Computed values

monoclinic HfO2 (space group P21/c), W on Hf's site next to interstitial H, charge +1, spin 1, about C1 symmetry, nucleus: Hf with 7 O at 2.04 to 2.25 Å, 3.36 Å from the atom with the most spin, the lower in isotropic coupling's size of 2 such by r2SCAN on HSE06 geometries (remark: hardly checked against measurements for such a metal; the isotropic part lacks core polarization) -> isotropic hyperfine coupling constant of ¹⁷⁷Hf 6.64 MHz, axial part (A∥ − A_iso)/2 of the ¹⁷⁷Hf hyperfine tensor 0.24 MHz
HfZrO4 (space group Pc), Y on Zr's site next to a vacancy of O, polar orthorhombic phase, Hf and Zr in alternate (001) planes, charge +2, spin 1/2, on the O site with 1 Hf and 2 Zr at a mean 2.11 Å, about C1 symmetry, nucleus: Hf with 7 O at 2.07 to 2.24 Å, 2.11 Å from the atom with the most spin by hybrid DFT (HSE06) (remark: the isotropic part lacks core polarization) -> isotropic hyperfine coupling constant of ¹⁷⁷Hf -15.9 MHz, axial part (A∥ − A_iso)/2 of the ¹⁷⁷Hf hyperfine tensor -0.39 MHz